First-principles data

YGa4AlN6 (space group P3m1) | PET-OMAD-S (machine-learned potential) | frequency of the lowest Γ-point optical mode (negative values denote imaginary frequencies) -27.91 1/cm
AlB2-type LuB2 (space group P6/mmm) | r²SCAN | frequency of the lowest Γ-point optical mode (negative values denote imaginary frequencies) 357.0 1/cm
W2MoSi6 (space group C222), +0.8% biaxial strain in the (100) plane | GGA-PBE | frequency of the lowest Γ-point optical mode (negative values denote imaginary frequencies) 147.6 1/cm
tetragonal ordered W0.5Mo0.5O3 (space group P4/mmm) | PET-OMAD-S (machine-learned potential) | frequency of the lowest Γ-point optical mode (negative values denote imaginary frequencies) -298.5 1/cm
trigonal InGaPSb (space group P3m1), biaxially strained by -2.4% in the (0001) plane | LDA | frequency of the lowest Γ-point optical mode (negative values denote imaginary frequencies) 40.82 1/cm
orthorhombic TaVO4 (space group Cmmm), keeping the TaWO4 lattice | GGA-PBE | frequency of the lowest Γ-point optical mode (negative values denote imaginary frequencies) -200.4 1/cm
trigonal silicon dicarbide (SiC2) (space group P-3m1) | PET-OMAD-S (machine-learned potential) | frequency of the lowest Γ-point optical mode (negative values denote imaginary frequencies) 186.7 1/cm
BaLiTeF (space group P4/nmm) | SevenNet-l3i5 (machine-learned potential) | frequency of the lowest Γ-point optical mode (negative values denote imaginary frequencies) 52.50 1/cm
trigonal ordered In0.75Ga0.25Se (space group P3m1) | SevenNet-l3i5+D3(BJ) (machine-learned potential) | frequency of the lowest Γ-point optical mode (negative values denote imaginary frequencies) 16.42 1/cm
tetragonal trilithium arsenate (Li3AsO4) (space group I4/mmm) | GGA-PBEsol | frequency of the lowest Γ-point optical mode (negative values denote imaginary frequencies) -208.8 1/cm
ScV (space group R-3m) | MACE-MPA-0 (machine-learned potential) | frequency of the lowest Γ-point optical mode (negative values denote imaginary frequencies) 33.09 1/cm
Hf3Cr2N5 (space group R-3m) | MACE-MPA-0 (machine-learned potential) | frequency of the lowest Γ-point optical mode (negative values denote imaginary frequencies) 57.92 1/cm
trigonal YAlN2 (space group P3m1) | PET-OMat-S (machine-learned potential) | frequency of the lowest Γ-point optical mode (negative values denote imaginary frequencies) 170.8 1/cm
NbZr3O8 (space group I4/mmm) | MACE-MPA-0 (machine-learned potential) | frequency of the lowest Γ-point optical mode (negative values denote imaginary frequencies) -208.1 1/cm
rhombohedral PbSnP2 (space group R3m), +4.5% biaxial strain in (0001), no Poisson relaxation | PET-MAD-S 1.6+D3(BJ) (machine-learned potential) | frequency of the lowest Γ-point optical mode (negative values denote imaginary frequencies) 38.83 1/cm
rhombohedral MgScAlO4 (space group R3m), at p = 4 GPa | rigid-ion Morse (force field) | frequency of the lowest Γ-point optical mode (negative values denote imaginary frequencies) 149.0 1/cm